formula & space group & theory & result \\
\hline
rhombohedral NiCdF6 & R-3 & r2SCAN+U shifted to the HSE06 gap & long-wavelength index of refraction 1.81; ion-clamped dielectric constant 3.29; n(589 nm) 1.88; optical birefringence (λ → ∞) 0.022; double refraction for 589 nm light 0.028; νd 15 \\
rhombohedral NpMg2LiO6 & R3 & r2SCAN shifted to the HSE06 gap + spin-orbit coupling & long-wavelength index of refraction 2.05; ion-clamped dielectric constant 4.20; n(589 nm) 2.14; optical birefringence (λ → ∞) 0.034; double refraction for 589 nm light 0.052; νd 11 \\
monoclinic U2SrS5 & P2_1/c & r2SCAN shifted to the HSE06 gap & long-wavelength index of refraction 2.84; ion-clamped dielectric constant 8.05; n(589 nm) 2.83; optical birefringence (λ → ∞) 0.225; double refraction for 589 nm light 0.713; E_onset (direct absorption, α = 1/μm) 1.67 eV \\
rhombohedral GdNaTeS & R3m & r2SCAN+rVV10 shifted to the HSE06 gap & long-wavelength index of refraction 2.53; ion-clamped dielectric constant 6.39; n(589 nm) 2.85; optical birefringence (λ → ∞) 0.176; double refraction for 589 nm light 0.353; E_onset (direct absorption, α = 1/μm) 2.44 eV \\
NaPd(SO4)2 & C2/m & r2SCAN shifted to the HSE06 gap & long-wavelength index of refraction 1.93; ion-clamped dielectric constant 3.74; n(589 nm) 2.09; optical birefringence (λ → ∞) 0.191; double refraction for 589 nm light 0.267; E_onset (direct absorption, α = 1/μm) 2.52 eV \\
monoclinic Tb2PrK3Se6 & C2/m & r2SCAN+rVV10 shifted to the HSE06 gap & long-wavelength index of refraction 2.29; ion-clamped dielectric constant 5.23; n(589 nm) 2.44; optical birefringence (λ → ∞) 0.134; double refraction for 589 nm light 0.186; νd 10 \\
cubic YNaCs2I6 & Fm-3m & r2SCAN+rVV10 shifted to the HSE06 gap & long-wavelength index of refraction 1.89; ion-clamped dielectric constant 3.58; n(589 nm) 1.95; νd 20; E_onset (direct absorption, α = 1/μm) 4.31 eV; calculated absorption edge offset above Eg 0.18 eV \\
orthorhombic TeS7Br2 & Pnma & r2SCAN+rVV10 shifted to the HSE06 gap & long-wavelength index of refraction 2.43; ion-clamped dielectric constant 5.91; n(589 nm) 2.65; optical birefringence (λ → ∞) 0.339; double refraction for 589 nm light 0.430; νd 7.3 \\
orthorhombic antiperovskite Ca3GeO & Pnma & r2SCAN shifted to the HSE06 gap & long-wavelength index of refraction 3.46; ion-clamped dielectric constant 12.0; n(589 nm) 3.39; optical birefringence (λ → ∞) 0.016; double refraction for 589 nm light 0.033; E_onset (direct absorption, α = 1/μm) 0.70 eV \\
tetragonal GaBaLiSb2 & I-4m2 & r2SCAN+rVV10 shifted to the HSE06 gap & long-wavelength index of refraction 4.11; ion-clamped dielectric constant 16.9; n(589 nm) 3.95; optical birefringence (λ → ∞) 0.773; double refraction for 589 nm light 0.450; E_onset (direct absorption, α = 1/μm) 0.37 eV \\
hexagonal InBeLa3S7 & P6_3 & r2SCAN shifted to the HSE06 gap & long-wavelength index of refraction 2.52; ion-clamped dielectric constant 6.34; n(589 nm) 2.68; optical birefringence (λ → ∞) 0.008; double refraction for 589 nm light 0.017; E_onset (direct absorption, α = 1/μm) 2.71 eV \\
monoclinic N2H8NaVF6 & C2/m & r2SCAN+U shifted to the HSE06 gap & long-wavelength index of refraction 1.47; ion-clamped dielectric constant 2.15; n(589 nm) 1.47; optical birefringence (λ → ∞) 0.038; double refraction for 589 nm light 0.040; νd 84 \\
orthorhombic Nb2MgO6 & Pbcn & r2SCAN shifted to the HSE06 gap & long-wavelength index of refraction 2.14; ion-clamped dielectric constant 4.59; n(589 nm) 2.20; optical birefringence (λ → ∞) 0.104; double refraction for 589 nm light 0.113; νd 29 \\
monoclinic AgSiF5 & C2/c & r2SCAN shifted to the HSE06 gap & long-wavelength index of refraction 1.43; ion-clamped dielectric constant 2.04; n(589 nm) 1.43; optical birefringence (λ → ∞) 0.008; double refraction for 589 nm light 0.008; νd 97 \\
triclinic ScNH3Cl3 & P-1 & r2SCAN+rVV10 shifted to the HSE06 gap & long-wavelength index of refraction 1.75; ion-clamped dielectric constant 3.05; n(589 nm) 1.78; optical birefringence (λ → ∞) 0.047; double refraction for 589 nm light 0.051; νd 33 \\
orthorhombic PbNa2TeO6 & Pnn2 & r2SCAN shifted to the HSE06 gap & long-wavelength index of refraction 1.94; ion-clamped dielectric constant 3.77; n(589 nm) 2.01; optical birefringence (λ → ∞) 0.062; double refraction for 589 nm light 0.064; E_onset (direct absorption, α = 1/μm) 3.31 eV \\